Simulation summary

| Compound | Space group | Case | Theory | Remark | Result |
|---|---|---|---|---|---|
| β-Si3N4(0001) surface terminated with 6.0 NH2 and 6.0 NH per nm² | - | band of the Si-N stretch of NH2 bonded to Hf and Si (one mode per cell) at the reacting site after the step N-Hf(NH2)(NMe2)2* + NH3 → N-Hf(NH2)2(NMe2)* + HNMe2 (earlier: Hf(NMe2)4 binds at N-H and loses NMe2 as HNMe2, then NH3 replaces the grafted group's NMe2 with NH2, releasing HNMe2), slab model with a cell area of 1.5 nm² | r2SCAN+rVV10 | such values missed their lab check in r2SCAN+rVV10; the product may have lower forms | harmonic wavenumber 797 cm-1; harmonic wavenumber with D in place of H 775 cm-1 |
| substitutional F on the O site in amorphous Ga-Zn-O (Ga:Zn = 1:1) | - | on a threefold O site with Ga (1.85, 1.89 Å) and Zn (1.97 Å) neighbors in the defect-free host, Fermi energy at the conduction band edge, with respect to ½F2 and ½O2 | r2SCAN meta-GGA | a learned potential made the glass; not checked against measurements; one site in one model; includes a lasting rearrangement of the glass | formation energy (charge -1) 0.33 eV |
| Si–N bond cleavage in SiF3-NHBH2 (a cluster model of SiBN) by HF2⁻ in aqueous solution | - | 3 extra explicit H2O, [etchant] = 1 M, associative pathway | ωB97M-V/SMD//B3LYP-D4 | this method missed its lab check; the change with temperature is unreliable; ωB97M-V's Si-N barriers are far below those from measured etch rates | Gibbs energy barrier at 80 °C (largest rise from the reactants or any minimum reached first) 49.0 kJ/mol; log10 of the Eyring rate per bond in s⁻¹ (80 °C, 1 mol/L of etchant) 5.6 |
| V_As near the In0.5Ga0.5As/InP(001) interface, with the In0.5Ga0.5As pseudomorphic | - | 6.6 Å deep in In0.5Ga0.5As from interface 1, site coordinated by 2 Ga and 2 In | HSE06 hybrid DFT | one site in one model; one charge is only metastable; this method missed its lab check | transition level above valence band of InP (+2/+1) -0.08 eV; transition level below conduction band of InP (+2/+1) 1.41 eV; transition level above valence band of In0.5Ga0.5As (+1/0) 0.78 eV; transition level below conduction band of In0.5Ga0.5As (+1/0) -0.27 eV; transition level above valence band of InP (+1/0) 1.25 eV; transition level below conduction band of InP (+1/0) 0.07 eV |
| the reaction Ir(CH2CHCHCH2)(Cp)* → Ir(CH2CHCCH2)(Cp)* + H* on Ir(111) precovered with 5.6 CO per nm² | - | 1.61 nm² cell | optB88-vdW//rev-vdW-DF2 | the same calculation in rev-vdW-DF2 missed its lab check on clean surfaces' barriers; the barrier may be too low, as DFT didn't follow the whole path; the saddle is mainly another motion than the bond's breaking | activation barrier from the adsorbed reactant 0.40 eV; energy of the transition state less that on the clean surface, both relative to the gas -0.07 eV |
| C substituting for Si at the coincidence interface of C54 TiSi2(001) with N-terminated TiN(111) | - | substituting on the most compressed Si site, one solute atom per 1.38 nm², matched at 7:19 surface cells, rotated by 4.2°, TiN strained by -3.1% and -3.6%, with a the shortest axis and c the longest | r2SCAN meta-GGA | not checked against measurements; an idealized interface, with no sites tried inside the TiN | segregation energy from its most stable form, off the lattice sites beside an empty Si site, in bulk TiSi2 (negative if bound) -1.43 eV |
| 2H-molybdenum(IV) selenide | P63/mmc | Pd substitutional on Mo | DD-RSH-CAM | less sure for a partly filled d or f shell; a charge may not be stable | transition level above valence band (-1/-2) 1.21 eV; transition level below conduction band (-1/-2) 0.17 eV |
| (101) surface of α-cristobalite SiO2 bearing 2.4 trimethylsiloxy and 2.4 OH groups per square nanometer | - | O atom (in a molecule with no bond to the surface; bonded to C and Hf) of intact adsorbed Hf(MeCp)2Me(OMe), 0.61 nm⁻² coverage | r2SCAN ΔSCF on r2SCAN+rVV10 geometries | not checked against measurements; one of several forms of this termination | core-level O 1s binding-energy shift (relative to O bonded to C and Hf in gaseous Hf(MeCp)2Me(OMe)) -0.97 eV; initial-state part of the O 1s shift (relative to O bonded to C and Hf in gaseous Hf(MeCp)2Me(OMe)) -0.17 eV; final-state (screening) part of the O 1s shift (relative to O bonded to C and Hf in gaseous Hf(MeCp)2Me(OMe)) -0.80 eV |
| CaTiO3 perovskite, Ca site shared with 1 Bi and 1 K per 8 formula units | - | most stable configuration found, stress-free, Pm symmetry, pseudocubic setting (a ≤ b ≤ c) | DFT-LDA | not checked against measurements; functionals give different space groups | lattice constant a 3.775 Å; lattice constant b 3.812 Å; lattice constant c 3.830 Å; volume per formula unit 55.11 Å³ |
| gas-phase addition Mo((CH3)3CN)2Cl2 + NH3 → Mo((CH3)3CNH)((CH3)3CN)(NH2)Cl2 | - | - | ωB97M-V//ωB97X-D3(BJ) | not checked against measurements | reaction enthalpy at 298 K -28.0 kJ/mol; Gibbs energy of reaction at 100 °C and 1 bar 33.6 kJ/mol; Gibbs energy of reaction at 200 °C and 1 bar 49.6 kJ/mol; Gibbs energy of reaction at 300 °C and 1 bar 65.4 kJ/mol; Gibbs energy of reaction at 400 °C and 1 bar 80.9 kJ/mol |
| inward diffusion of H on N-terminated ε-TaN (10-11) | - | 9.5 hydrogen adatoms per square nanometer (8 per cell), all left on the surface but the most weakly bound, which moves from its best buried site no deeper than 2.15 Å to its best site 2.15 to 4.3 Å deep | r2SCAN+rVV10 on rescaled rev-vdW-DF2 geometries | not checked against measurements; not the effective barrier, as the route passes a lower minimum that would trap the atom | energy of the saddle point relative to the starting site (without zero-point energy) 2.25 eV |
| (2×1)-reconstructed Si0.5Ge0.5(100) surface with each dimer atom capped by a single hydrogen atom | - | reaction Si-H* + MgCp2 → Si-Mg(C5H5)* + CpH (ligand exchange on a hydrogen-ended surface), 1.22 nm² simulation cell | HSE06-D3(BJ)//r2SCAN+rVV10 | not checked against measurements; one random arrangement of the alloy | adsorption energy before reaction (negative if bound) -0.61 eV; reaction energy (from the separated reactants to the separated products) 0.44 eV; reaction energy (from the separated reactants to the adsorbed products, before desorption) 0.00 eV; desorption energy of the gaseous product 0.43 eV |
| SnS-type SiGeSeTe monolayer in which Si and Se sit on the upper side and Ge and Te on the lower side | - | without the polar distortion, at its own equilibrium lattice | r2SCAN meta-GGA | not checked against measurements; the gap closes away from the polar form, so it's sensitive to the k-mesh | energy relative to the polar form 253.29 meV per 4-atom cell |
| bare Nb(110) surface | - | reaction W(CO)6 → W(CO)5* + CO* (dissociative adsorption), 1.23 nm² simulation cell | RPBE//r2SCAN+rVV10 | r2SCAN+rVV10 missed its lab check on barriers; a higher saddle may lie on the way; a lower path may exist; the saddle covers only a later part of the step; the saddle may be that of another motion | activation barrier (from the adsorbed state) 1.17 eV; transition-state energy (relative to the separated reactants) -2.79 eV |
| ordered Hf0.5Zr0.5O2 | Pc | W substitutional on Hf neighboring an Al substitutional on Hf, polar orthorhombic phase, Hf and Zr in alternate (001) planes, charge -1, spin 1, about C1 symmetry, nucleus: O with 1 W at 1.98 Å and 2 Zr at 2.03 to 2.12 Å, 1.98 Å from the atom with the most spin | r2SCAN on HSE06 geometries | in a test radical the isotropic part was over 25% off the all-electron value | isotropic ¹⁷O hyperfine coupling a -2.00 MHz; axial ¹⁷O hyperfine coupling b (A∥ = a + 2b) -2.57 MHz |
| loss of a C atom from CCHCHCHC* to the Pt(111) surface, leaving CHCHCHC* + C* | - | - | harmonic transition-state theory on r2SCAN+rVV10//rev-vdW-DF2 | the same calculation in rev-vdW-DF2 missed its lab check on barriers; the barrier may be too low, as DFT didn't follow the whole path | log10 of the forward rate constant in s⁻¹ (200 °C) -2.9; log10 of the forward rate constant in s⁻¹ (300 °C) -0.3; log10 of the forward rate constant in s⁻¹ (400 °C) 1.6; log10 of the backward rate constant in s⁻¹ (300 °C, per site at unit coverages) 3.4 |